Simulation summary

formula; space group; functional; electrons per atom (filled shells, O 2p); band centre from the valence band top (filled shells, O 2p) [eV]
Rb3CaNp2O9; P3m1, #156; r2SCAN+U; 4.7; -1.81